Calculated properties

GAM predicts that Zn2GeSiN4 in I-4 has an isotropic shear modulus μ (Hill approximation) of 111.0 GPa, an E_VRH of 272.6 GPa, a C11 of 268.2 GPa, a C12 of 106.9 GPa and a C13 of 126.3 GPa. DFT (PBEsol) gives ordered GeTe0.25Se0.75 in R3m an isotropic shear modulus μ (Hill approximation) of 29.13 GPa, an E_VRH of 71.57 GPa, a C11 of 104.1 GPa, a C12 of 24.05 GPa, a C13 of 28.13 GPa and a C33 of 49.09 GPa. PET-OMat-S (machine-learned potential) predicts that ordered Ba0.8Sr0.2Te in R-3m has an isotropic shear modulus μ (Hill approximation) of 16.74 GPa, an E_VRH of 42.06 GPa, a C11 of 49.49 GPa, a C12 of 15.53 GPa, a C13 of 21.06 GPa and a C33 of 44.39 GPa. PET-OMat-S (machine-learned potential) gives Zn2Ga2Sn2Sb5As in C2 an isotropic shear modulus μ (Hill approximation) of 21.70 GPa, an E_VRH of 55.52 GPa, a Poisson's ratio ν_H in the Hill approximation of 0.279, an aggregate compressional wave velocity V_P of 3.644 km s⁻¹, a transverse sound velocity v_t of the polycrystalline aggregate of 2.018 km s⁻¹ and a Debye temperature from elastic wave velocities of 213.2 K. SevenNet-0 (machine-learned potential) gives Ni2AuAl in P4/mmm an isotropic shear modulus μ (Hill approximation) of 46.07 GPa, an E_VRH of 125.9 GPa, a C11 of 194.4 GPa, a C12 of 125.9 GPa, a C13 of 144.0 GPa and a C33 of 207.3 GPa. MACE-MPA-0 (machine-learned potential) predicts that AgCuMgSnTe4 in I-4 has an isotropic shear modulus μ (Hill approximation) of 12.40 GPa, an E_VRH of 33.51 GPa, a C11 of 47.75 GPa, a C12 of 34.60 GPa, a C13 of 31.90 GPa and a C33 of 46.20 GPa. DFT-LDA gives cubic K2SiH6 in Fm-3m an isotropic shear modulus μ (Hill approximation) of 14.74 GPa, an E_VRH of 37.24 GPa, a C11 of 43.41 GPa, a C12 of 17.57 GPa and a C44 of 16.10 GPa. PET-OMat-S (machine-learned potential) predicts that In2AlP2As in Cm has an isotropic shear modulus μ (Hill approximation) of 33.31 GPa, an E_VRH of 84.67 GPa, a Poisson's ratio ν_H in the Hill approximation of 0.271, a calculated Vickers hardness (empirical relation) of 5.030 GPa, an aggregate compressional wave velocity V_P of 4.961 km s⁻¹ and a transverse sound velocity v_t of the polycrystalline aggregate of 2.781 km s⁻¹. DFT (PBEsol) gives Zr4SnC2As in P-6m2 an isotropic shear modulus μ (Hill approximation) of 97.53 GPa, an E_VRH of 241.3 GPa, a C11 of 262.8 GPa, a C12 of 82.77 GPa, a C13 of 102.9 GPa and a C33 of 277.7 GPa. PET-OMat-S (machine-learned potential) predicts that La2AuCu in P4/mmm has an isotropic shear modulus μ (Hill approximation) of 20.18 GPa, an E_VRH of 54.24 GPa, a C11 of 93.02 GPa, a C12 of 40.50 GPa, a C13 of 41.60 GPa and a C33 of 87.42 GPa. PET-OMat-S (machine-learned potential) predicts that Y2Al2Se in R-3m has an isotropic shear modulus μ (Hill approximation) of 43.97 GPa, an E_VRH of 107.5 GPa, a C11 of 145.5 GPa, a C12 of 43.95 GPa, a C13 of 36.92 GPa and a C33 of 79.57 GPa. PET-OMat-S (machine-learned potential) predicts that Zr3ScFe2Pd2 in I4mm (remark: doubtful: it relaxed to a cell whose proportions differ from the given one's by over 8%) has an isotropic shear modulus μ (Hill approximation) of 35.95 GPa, an E_VRH of 98.26 GPa, a highest Γ-point phonon frequency of the simulation cell of 240.4 cm^-1, an energy relative to the composition-weighted average of Zr2FePd and Sc2FePd in their P4/mmm forms of -7.848 meV atom⁻¹, a Poisson's ratio ν_H in the Hill approximation of 0.366 and an aggregate compressional wave velocity V_P of 4.680 km s⁻¹. DFT (PBEsol) gives NaAuBaTeSe in P2 an isotropic shear modulus μ (Hill approximation) of 8.57 GPa, an E_VRH of 23.20 GPa, a highest Γ-point phonon frequency of the simulation cell of 225.3 cm^-1, an energy relative to the composition-weighted average of NaAuBaSe2 and NaAuBaTe2 in their P2/c forms of 7.130 meV atom⁻¹, a Poisson's ratio ν_H in the Hill approximation of 0.354 and an aggregate compressional wave velocity V_P of 2.534 km s⁻¹. DFT (PBEsol) predicts that Hg7S6Se in R3m has an isotropic shear modulus μ (Hill approximation) of 15.43 GPa, an E_VRH of 42.56 GPa, a C11 of 85.15 GPa, a C12 of 48.05 GPa, a C13 of 42.77 GPa and a C33 of 91.53 GPa. DFT (PBEsol) predicts that KRhTe2 in R-3m has an isotropic shear modulus μ (Hill approximation) of 23.50 GPa, an E_VRH of 60.02 GPa, a C11 of 103.9 GPa, a C12 of 32.64 GPa and a C13 of 26.80 GPa. MACE-MPA-0 (machine-learned potential) gives Ni4CuAgAl6 in C2/m an isotropic shear modulus μ (Hill approximation) of 40.24 GPa, an E_VRH of 110.5 GPa, a Poisson's ratio ν_H in the Hill approximation of 0.373, an aggregate compressional wave velocity V_P of 5.700 km s⁻¹, a transverse sound velocity v_t of the polycrystalline aggregate of 2.569 km s⁻¹ and a Debye temperature from elastic wave velocities of 367.8 K.